First-principles data

Task: estimate the r2SCAN+rVV10 result for the reaction O-H* + MoO2Cl2 → O-MoO2Cl* + HCl at a full inhibitor layer of (diethylamino)trimethylsilane (bound by SiMe3(NEt2) + H* → SiC3H9* + C4H11N; 2.8 per nm²) on amorphous SiO2 with 4.1 OH per nm² (1.45 nm² cell) (remark: one patch of a glass that a learned potential made; the slab has a lower form).
Answer: interatomic distance between the reacting hydrogen and chlorine atoms at the transition state 1.50 Å, interatomic distance between the reacting molybdenum and oxygen atoms at the transition state 2.00 Å, interatomic distance between the reacting oxygen and hydrogen atoms at the transition state 1.25 Å and interatomic distance between the reacting molybdenum and chlorine atoms at the transition state 2.92 Å

Q: What does PBE0-D3(BJ)/SMD//B3LYP-D4 give for the aqueous cleavage of the Si-N bond of SiF3-NH2 (a cluster model of silicon nitride) by HF (3 further explicit waters, etchant at 1 mol/L, an alternative to the lowest path found, associative path) (remark: this method missed its lab check; a structure keeps a stray imaginary mode; ωB97M-V's Si-N barriers are far below those from measured etch rates)?
A: The ΔG‡ at 25 °C (maximum rise in G from the reactants or any prior minimum) is 71.6 kJ mol⁻¹.

Task: estimate the RPBE//rev-vdW-DF2 result for the reaction Ir(acac)(CO)2* + O* → Ir(CO)2* + CH3C(O)2CHC(CH3)O* on Ir(211) (acac: acetylacetonate) (remark: the saddle is only one stage's, and another may be higher; DFT didn't follow the whole path; the saddle is mainly another motion than the bond's breaking).
Answer: ETS − EIS, with the reactants adsorbed separately as the initial state 2.44 eV

Task: estimate the DFT (r2SCAN) result for Ni at the (10-12)[1-210] symmetric tilt boundary in hexagonal close-packed Ru (solute coverage 1.46 atoms/nm²) (remark: this method missed its lab check).
Answer: impurity segregation energy at its preferred segregation site, relative to its preferred site in bulk ruthenium (negative if bound) -0.56 eV

Task: estimate the HSE06-D3(BJ)//r2SCAN+rVV10 result for the etch step (*Si)(*SiH)2SiH + HBr(g) → (*Si)(*SiH)2SiBr + H2(g) (HBr replacing H) on Si(110), with one H on each top Si atom (1.25 nm² cell) (remark: r2SCAN+rVV10 missed its lab check on barriers).
Answer: reaction barrier measured from the adsorbed initial state 1.25 eV, transition-state energy relative to the separated reactants 1.07 eV and reverse barrier from the adsorbed products 1.29 eV

Q: What does PBEsol on rescaled r2SCAN geometries give for a suspended (110)-oriented film, 1.91 nm in thickness, of IrAl in Pm-3m (9-layer slab at 300 K, current in the [001] direction) (remark: not checked against measurements)?
A: The ballistic electrical conductance per unit transverse length is 12.0 G₀/nm, the ballistic conductance per unit cross-sectional area is 0.489 ×10¹⁵ S/m², the ratio of ballistic conductance per cross-sectional area to that of the bulk is 1.43 and the σ/σ_bulk (same constant τ) is 1.21.

Task: estimate the LAK on r2SCAN geometries result for an O atom (neighbours Ga at 1.88 Å (which has 3 O), Ga at 2.01 Å (4 O), Zn at 2.07 Å (5 O), In at 2.30 Å (5 O); 2.92 Å from the defect) at an O vacancy (charge +1; the missing O was bonded to 2 Ga and 1 Zn; nearest metals Ga at 1.7 Å, Ga at 1.8 Å, Zn at 2.0 Å, Ga at 2.7 Å and Zn at 3.4 Å) in amorphous multicomponent oxide with In, Ga and Zn cations in a mole ratio of 1:3:2 (remark: a learned potential made the glass; this form is never the stable one in HSE06).
Answer: l = 0 component of the spin population in the atom's PAW augmentation sphere 0.006 electrons and p-projected spin density integrated over the atomic PAW sphere 0.060 electrons

Task: estimate the DFT (r2SCAN) result for Va(P) in InP (total magnetization (μB): 1 for q = +2, 0 for q = +1) (remark: one charge is never the lowest (negative U); one vibration describes it poorly; one charge would lose its carrier to a band; such values missed their lab check).
Answer: effective phonon energy ħΩ in charge state +2, along the +2/+1 configuration coordinate 6 meV, Huang–Rhys factor S for relaxation in charge state +1 from the geometry of charge state +2 63, effective phonon energy ħΩ in charge state +1, along the +2/+1 configuration coordinate 9 meV and emission FWHM at 0 K for electron capture in charge state +2 0.14 eV